[r²SCAN+rVV10] freestanding (001)-oriented monoclinic ZrO2 (P21/c) thin film with a thickness of 6 cation layers, 2×1 cell, bare, doped with 1 N for O and 1 F for O per 54 Å² cell, dopants in the middle layers (remark: not checked against measurements): shortest interatomic distance between F and N = 2.57 Å, mean change in the vectors of bonds distant from the dopant sites = 0.02 Å